Computed values

Q: What does HSE give for SrIr2O6 in P-31m (+0.75% uniaxial strain along [0001])?
A: The mean density of states in a window of roughly ±0.2 eV centred on E$_F$ is 0.108 states/eV per atom, the spin polarisation near the Fermi level is -100 % and the maximum spin magnetic moment on a single atom is 1.102 μB.

Task: estimate the r²SCAN result for La$_2$NiCu in Amm2, no. 38 ([100]–[001] shear strain: +6.75%).
Answer: mean density of states in a window of roughly ±0.2 eV centred on E$_F$ 0.860 states/eV per atom, average band velocity magnitude at E$_F$ 3.269 10⁵ m/s, E(ε) − E(0) 4.820 meV atom⁻¹ and shear stress τ 1.012 GPa

Task: estimate the HISS result for VFe$_5$Al$_2$ in R$\bar{3}$m, no. 166 (remark: doubtful: the run may have ended in a false, metastable or unconverged electronic or spin state).
Answer: mean density of states in a window of roughly ±0.2 eV centred on E$_F$ 0.440 states/eV per atom, spin polarisation near the Fermi level -14.40 % and maximum spin magnetic moment on a single atom 3.242 μB

Q: What does r²SCAN give for Fe$_3$CoMn$_2$ in C2/m, no. 12 (biaxially strained by -0.8% in the (001) plane)?
A: The mean density of states in a window of roughly ±0.2 eV centred on E$_F$ is 1.303 states/eV per atom, the spin polarisation near the Fermi level is -2.28 % and the maximum spin magnetic moment on a single atom is 2.597 μB.

Q: What does PBEsol+D3 give for LuCuZnAs$_2$ in P3m1, no. 156?
A: The mean density of states in a window of roughly ±0.2 eV centred on E$_F$ is 0.068 states/eV per atom.

Task: estimate the r²SCAN result for MoRuCo$_2$ in I4/mmm, no. 139.
Answer: mean density of states in a window of roughly ±0.2 eV centred on E$_F$ 1.045 states/eV per atom and average band velocity magnitude at E$_F$ 2.692 10⁵ m/s

Q: What does GGA-PBEsol give for PdAg$_2$Se in Cmcm, no. 63 (biaxially strained by -1.5% in the (001) plane)?
A: The mean density of states in a window of roughly ±0.2 eV centred on E$_F$ is 0.145 states/eV per atom, the E(ε) − E(0) is 3.269 meV atom⁻¹ and the average in-plane stress (tensile positive) is -2.018 GPa.

Task: estimate the GGA-PBEsol result for Mn$_2$Fe$_3$Zn$_3$ in Pmmm, no. 47.
Answer: mean density of states in a window of roughly ±0.2 eV centred on E$_F$ 0.770 states/eV per atom, spin polarisation near the Fermi level -3.76 % and maximum spin magnetic moment on a single atom 2.668 μB

Q: What does HSE12 give for CuNb$_2$Sb$_3$ in P$\bar{4}$m2, no. 115?
A: The mean density of states in a window of roughly ±0.2 eV centred on E$_F$ is 0.394 states/eV per atom, the modulus of rigidity (Hill average) is 84.83 GPa, the VRH-averaged elastic modulus E is 210.9 GPa, the second-order elastic constant C$_{11}$ is 205.7 GPa, the second-order elastic constant C$_{12}$ is 109.6 GPa and the second-order elastic constant C$_{13}$ is 85.89 GPa.

Q: What does LAK give for BaYSb in I4/mmm, no. 139?
A: The mean density of states in a window of roughly ±0.2 eV centred on E$_F$ is 1.284 states/eV per atom.

Task: estimate the GGA-PBEsol result for metallic rhodium (Rh).
Answer: mean density of states in a window of roughly ±0.2 eV centred on E$_F$ 1.299 states/eV per atom and average band velocity magnitude at E$_F$ 6.149 10⁵ m/s

Q: What does GGA-PBEsol give for VNb$_2$CN$_2$ in P$\bar{3}$m1, no. 164?
A: The mean density of states in a window of roughly ±0.2 eV centred on E$_F$ is 0.586 states/eV per atom.